Simulation summary

[HSE06] zincblende gallium monophosphide, nearest-neighbor V_Ga–Si_Ga pair, charge 0, spin 1, about Cs symmetry, nucleus: P with 4 Ga at 2.36 to 2.38 Å, 3.85 Å from the atom with the most spin, mean of 2 alike (remark: the isotropic part lacks core polarization): isotropic component of the phosphorus-31 hyperfine tensor = 17.7 MHz, ³¹P anisotropic hyperfine coupling constant b (A∥ = a + 2b) = 8.71 MHz